DFT results

1. boron-doped wurtzite AlN (4.17% of cation sites), (0001) film, -2% biaxial strain, one Al46B2N48 SQS, single-domain: LDA (remark: not checked against measurements) piezoelectric coefficient e33 1.25 C m⁻², piezoelectric coefficient e31 -0.76 C m⁻², piezoelectric coefficient e15 -0.49 C m⁻², effective thin-film piezoelectric coefficient e31,f -1.09 C m⁻²
2. polar orthorhombic (Pca21) ZrO2 with Lu on 12.5% of the cation sites and Ta on 12.5% of the cation sites, stress-free, one quasi-random Zr24Lu4Ta4O64 cell, single domain, axis 1 the long one and 3 along the polarization as counted from fluorite: r2SCAN+rVV10 (remark: not checked against measurements) piezoelectric coefficient e33 -1.67 C m⁻², piezoelectric coefficient e31 -1.91 C m⁻², piezoelectric coefficient e32 -1.81 C m⁻², piezoelectric coefficient e15 -0.29 C m⁻², piezoelectric coefficient e24 0.74 C m⁻²
3. wurtzite AlN alloyed with Ca and Ti at 8.33% and 8.33% of the cation sites, respectively, (0001) film, +1% biaxial strain, one Al40Ca4Ti4N48 SQS, single-domain: PBEsol (remark: not checked against measurements) piezoelectric coefficient e33 2.04 C m⁻², piezoelectric coefficient e31 -0.54 C m⁻², piezoelectric coefficient e15 -0.27 C m⁻², effective thin-film piezoelectric coefficient e31,f -1.49 C m⁻²
4. wurtzite Al0.67Sc0.33N alloyed with Ca and Si at 4.17% and 4.17% of the cation sites, respectively, 0 GPa, Al28Sc16Si2Ca2N48 quasirandom supercell, single configuration, one polar domain: r2SCAN (remark: not checked against measurements) piezoelectric coefficient e33 2.29 C m⁻², piezoelectric coefficient e31 -0.63 C m⁻², piezoelectric coefficient e15 -0.27 C m⁻², effective thin-film piezoelectric coefficient e31,f -2.03 C m⁻²
5. polar o-HfO2 with 12.5% of the cations replaced by La and 3.12% of the O sites left vacant as compensation, (111)-oriented film, ε = 0% (biaxial), one Hf28La4O62 special quasirandom structure, monodomain, x1 along the long cell axis, x3 along P referenced to fluorite: r2SCAN (remark: not checked against measurements) piezoelectric coefficient e33 -0.32 C m⁻², piezoelectric coefficient e31 -1.16 C m⁻², piezoelectric coefficient e32 -1.08 C m⁻², piezoelectric coefficient e15 -0.23 C m⁻², piezoelectric coefficient e24 0.57 C m⁻²
6. polar o-ZrO2 with 6.25% of the cations replaced by Sr and 3.12% of the O sites left vacant as compensation, (001)-oriented film, ε = +2% (biaxial), one Zr30Sr2O62 special quasirandom structure, monodomain, x1 along the long cell axis, x3 along P referenced to fluorite: PBEsol (remark: not checked against measurements) piezoelectric coefficient e33 -2.00 C m⁻², piezoelectric coefficient e31 -2.42 C m⁻², piezoelectric coefficient e32 -2.28 C m⁻², piezoelectric coefficient e15 -0.67 C m⁻², piezoelectric coefficient e24 0.41 C m⁻²
7. polar orthorhombic (Pca21) Hf0.75Zr0.25O2 with uncompensated vacancies on 3.12% of the O sites, stress-free, one quasi-random Hf24Zr8O62 cell, single domain, axis 1 the long one and 3 along the polarization as counted from fluorite: r2SCAN+rVV10 (remark: not checked against measurements) piezoelectric coefficient e33 -1.80 C m⁻², piezoelectric coefficient e31 -1.47 C m⁻², piezoelectric coefficient e32 -1.52 C m⁻², piezoelectric coefficient e15 -0.21 C m⁻², piezoelectric coefficient e24 0.64 C m⁻²
8. wurtzite AlN with Ca on 16.7% of the cation sites and Hf on 16.7% of the cation sites, (0001) film at 0% biaxial strain, one quasi-random Al32Ca8Hf8N48 cell, single domain: r2SCAN+rVV10 (remark: not checked against measurements) piezoelectric coefficient e33 1.74 C m⁻², piezoelectric coefficient e31 -0.73 C m⁻², piezoelectric coefficient e15 -0.32 C m⁻², effective thin-film piezoelectric coefficient e31,f -1.63 C m⁻²
9. polar o-ZrO2 with 6.25% of the cations replaced by Y and 1.56% of the O sites left vacant as compensation, (111)-oriented film, ε = 0% (biaxial), one Zr30Y2O63 special quasirandom structure, monodomain, x1 along the long cell axis, x3 along P referenced to fluorite: PBEsol (remark: not checked against measurements) piezoelectric coefficient e33 -1.32 C m⁻², piezoelectric coefficient e31 -1.11 C m⁻², piezoelectric coefficient e32 -1.62 C m⁻², piezoelectric coefficient e15 -0.17 C m⁻², piezoelectric coefficient e24 0.77 C m⁻²
10. polar o-ZrO2 with 3.12% of the cations replaced by Ba and 1.56% of the O sites left vacant as compensation, (001)-oriented film, ε = +2% (biaxial), one Zr31BaO63 special quasirandom structure, monodomain, x1 along the long cell axis, x3 along P referenced to fluorite: r2SCAN (remark: not checked against measurements) piezoelectric coefficient e33 -2.13 C m⁻², piezoelectric coefficient e31 -3.58 C m⁻², piezoelectric coefficient e32 -2.52 C m⁻², piezoelectric coefficient e15 -0.71 C m⁻², piezoelectric coefficient e24 0.40 C m⁻²
11. Hf0.5Zr0.5O2 in the polar orthorhombic Pca2_1 phase, (111)-oriented film, ε = +1% (biaxial), one Hf16Zr16O64 special quasirandom structure, monodomain, x1 along the long cell axis, x3 along P referenced to fluorite: r2SCAN (remark: not checked against measurements) piezoelectric coefficient e33 -1.34 C m⁻², piezoelectric coefficient e31 -2.29 C m⁻², piezoelectric coefficient e32 -1.74 C m⁻², piezoelectric coefficient e15 -0.38 C m⁻², piezoelectric coefficient e24 0.68 C m⁻²
12. wurtzite Al0.67Sc0.33N with Ga on 16.7% of the cation sites, (0001) film at +3% biaxial strain, one quasi-random Al24Sc16Ga8N48 cell, single domain: LDA (remark: not checked against measurements) piezoelectric coefficient e33 3.86 C m⁻², piezoelectric coefficient e31 -0.75 C m⁻², piezoelectric coefficient e15 -0.11 C m⁻², effective thin-film piezoelectric coefficient e31,f -4.38 C m⁻²